Computed values

crystal; symmetry; system; method; result
wurtzite SiGe(11-20) slab; -; slab thickness 5.9 Å, H-passivated; DFT (LDA); ionization potential 5.2 eV
PdNiGeSi(010) slab; P21/m; 5.2 Å slab; DFT (PBE); "mean nearest-neighbor separation 2.312 Å; separation of the film's two opposite outermost atomic planes 3.405 Å; minimum distance between any two atoms 2.231 Å"
FeB-type TiSi; Pnma; -; DFT (PBEsol); cell volume per atom 15 A^3/atom
CuAgI2; P-4m2; -; DFT (PBEsol); frequency of the highest optical mode at Γ in the computed cell 144.1 cm^-1